Computed values

| Formula | Space group | Case | Theory | Remark | Enthalpy of formation [eV/atom] | experiment |
|---|---|---|---|---|---|---|
| FeCuGa2 | P4/mmm, #123 | - | RPA@PBEsol | doubtful: it includes the strain energy of another functional's geometry | -0.1 | - |
| RbAg3I6 | Cmmm, #65 | - | PET-MAD-S 1.6 (machine-learned potential) | - | -0.6 | - |
| HgZnSSe | R3m, #160 | - | hybrid DFT (HSE06) | - | -0.5 | - |
| Rb2SrCdBi2 | P-4m2, #115 | - | hybrid DFT (HSE06) | - | -0.6 | - |
| In4Al3P5Bi2 | R3m | - | PET-MAD-S 1.6 (machine-learned potential) | - | -0.2 | - |
| SrCa3Pt2Pd | R-3m, #166 | R-3m order with 25% unlike pairs | DFT (r2SCAN) | - | -0.8 | - |
| scheelite scandium orthovanadate | - | - | hybrid DFT (HSE06) | - | -3.0 | - |
| Sr2RhAl | R3m, #160 | - | hybrid DFT (HSE06) | doubtful: it includes the strain energy of another functional's geometry | -0.5 | - |
| HfSiC2 | P-4m2, #115 | - | MS2 | doubtful: it includes the strain energy of another functional's geometry | 0.1 | - |
| Sc3CoAg2 | Cmmm, #65 | - | PET-OMat-S (machine-learned potential) | - | -0.3 | - |
| Mg4Pt2GaPb | P-6m2 | - | DFT-PBEsol | - | -0.5 | - |
| MnFeCoNi5 | Amm2, #38 | - | DFT (LDA) | doubtful: it includes the strain energy of another functional's geometry | 0.0 | - |
| CrTi2NbN4 | I-4m2, #119 | - | RPA@PBEsol | doubtful: it includes the strain energy of another functional's geometry | -1.2 | - |
| Sr2LiPd4Sb3 | P-4m2, #115 | - | revTPSS | doubtful: it includes the strain energy of another functional's geometry | -0.8 | - |
| Cs2AgAuTe2 | P-6m2, #187 | - | vdW-DF3-opt1 | - | -0.7 | - |
| MgCoNi3O8 | R-3m | - | DFT-PBEsol | - | -1.1 | - |
| Cs3KAg2As2 | Pm, #6 | - | PET-MAD-S 1.6+D3(BJ) (machine-learned potential) | - | -0.5 | - |
| W2Rh4CuNi | P4/nmm, #129 | - | BEEF-vdW | doubtful: it includes the strain energy of another functional's geometry | -0.1 | - |
| strontium aluminum niobate | P4/mmm, #123 | - | SevenNet-l3i5+D3(BJ) (machine-learned potential) | - | -3.0 | - |
| CaCu2In | R-3m | - | DFT (r2SCAN) | - | -0.2 | - |
| Ta2Pt | I4/mcm, #140 | - | rVV10 | - | -0.4 | - |
| NbCu2Co | P4/mmm, #123 | - | DFT (LDA) | doubtful: it includes the strain energy of another functional's geometry | 0.1 | - |
| SnZnTe2 | P3m1, #156 | - | PET-MAD-S 1.6+D3(BJ) (machine-learned potential) | - | -0.3 | - |
| Cu2ZrS3 | P2_1/m, #11 | - | vdW-DF3-opt2 | - | -0.9 | - |
| KBaAgHfS4 | P-42c, #112 | - | hybrid DFT (HSE06) | - | -1.4 | - |
| LaNiO6Cl | P312, #149 | - | mBEEF | not the ground state | -1.1 | - |
| CaCu5-type lanthanum pentanickel | - | - | DFT-PBEsol | - | -0.3 | formation enthalpy = -159.1 kJ/mol (298 K, HCl solution calorimetry) |
| Cd6Ag2Ga | P-3m1, #164 | - | revTPSS | doubtful: it includes the strain energy of another functional's geometry | 0.0 | - |
| Fe5Pb | Cmmm | - | PET-OMat-S (machine-learned potential) | - | 0.3 | - |
| CdGa4Bi4Se | R3m, #160 | - | DFT-PBEsol | - | -0.1 | - |
| BeAg2SnTe4 | Ama2 | - | DFT-PBEsol | - | -0.1 | - |
| Sc4LiCu2Zn | R-3m | - | rMS-RPBEl | doubtful: it includes the strain energy of another functional's geometry | -0.2 | - |